crystal & space group & system & theory & calculated band gap [eV] \\
\hline
(110)-oriented InAlS$_2$ surface & C2/m & 5.1 Å slab & HSE06 & 3.33 \\